tetragonal WFr2F6 (I4/mmm, #139) was studied in r2SCAN+U, where its spin splitting between the valence band edges equals 3.58 eV and its fully spin-polarised energy range at the bottom of the conduction band equals 1.01 eV. monoclinic V4CuO11 (Cm, #8) was studied in r2SCAN meta-GGA, where its spin splitting between the valence band edges equals 0.26 eV and its fully spin-polarised energy range at the bottom of the conduction band equals 0.11 eV. Within r2SCAN+U, triclinic VOF2 (P1, #1) is found to have a spin splitting between the valence band edges of 1.74 eV and a fully spin-polarised energy range at the bottom of the conduction band of 0.35 eV. Within r2SCAN+rVV10, trigonal Eu2CaI6 (P-31m, #162) is found to have a spin splitting between the valence band edges of 2.46 eV and a fully spin-polarised energy range at the bottom of the conduction band of 0.40 eV. monoclinic WGaSr2O6 (P2_1/c, #14) was studied in r2SCAN+U, where its spin splitting between the valence band edges equals 2.22 eV and its fully spin-polarised energy range at the bottom of the conduction band equals 0.49 eV. Within r2SCAN meta-GGA, Li3Eu2NbN4 (C2/c) is found to have a spin splitting between the valence band edges of 2.38 eV and a fully spin-polarised energy range at the bottom of the conduction band of 0.32 eV. Within r2SCAN+U, orthorhombic TbNiSO7H3 (P2_12_12_1, #19) is found to have a spin splitting between the valence band edges of 0.75 eV and a fully spin-polarised energy range at the bottom of the conduction band of 0.60 eV. triclinic C9H10EuN3O9 (P-1, #2) was studied in r2SCAN+rVV10, where its spin splitting between the valence band edges equals 0.01 eV and its fully spin-polarised energy range at the bottom of the conduction band equals 3.17 eV. monoclinic PaK2Cl4F2 (C2/m, #12) was studied in r2SCAN+rVV10, where its spin splitting between the valence band edges equals 3.31 eV and its fully spin-polarised energy range at the bottom of the conduction band equals 0.40 eV. Within r2SCAN+U, orthorhombic PtCuLa4Ra2O10 (Cmmm, #65) is found to have a spin splitting between the valence band edges of 0.01 eV and a fully spin-polarised energy range at the bottom of the conduction band of 1.09 eV. Within r2SCAN meta-GGA, monoclinic GdKP4O12 (C2/c, #15) is found to have a spin splitting between the valence band edges of 0.00 eV and a fully spin-polarised energy range at the bottom of the conduction band of 1.16 eV. Within r2SCAN+U, trigonal CoZnCaF6 (P-31c, #163) is found to have a spin splitting between the valence band edges of 0.82 eV and a fully spin-polarised energy range at the bottom of the conduction band of 0.30 eV. NaMnBr5 (P-1) was studied in r2SCAN+U+rVV10, where its spin splitting between the valence band edges equals 0.05 eV and its fully spin-polarised energy range at the bottom of the conduction band equals 2.65 eV. Within r2SCAN+U, trigonal RuCoLiF6 (P-31c, #163) is found to have a spin splitting between the valence band edges of 0.29 eV and a fully spin-polarised energy range at the bottom of the conduction band of 1.29 eV. triclinic V2NiF12 (P-1, #2) was studied in r2SCAN+U+rVV10, where its spin splitting between the valence band edges equals 0.30 eV and its fully spin-polarised energy range at the bottom of the conduction band equals 0.03 eV. Within r2SCAN+U, rhombohedral TiPu3Rb2O12 (R-3, #148) is found to have a spin splitting between the valence band edges of 0.63 eV and a fully spin-polarised energy range at the bottom of the conduction band of 0.62 eV.